formula & space group & system & theory & result \\
\hline
Mo$_2$CrTiN$_4$ & P$\bar{3}$m1 & - & TM & density of states within about 0.2 eV of the Fermi energy 0.443 states/eV per atom \\
Sr$_2$PtCu & P6$_3$/mmc & biaxial ε$_∥$ = +1.5%, (0001) plane & HSE06 & density of states within about 0.2 eV of the Fermi energy 0.630 states/eV per atom; energy relative to the unstrained structure 3.303 meV atom⁻¹; mean biaxial stress (tension positive) 1.195 GPa \\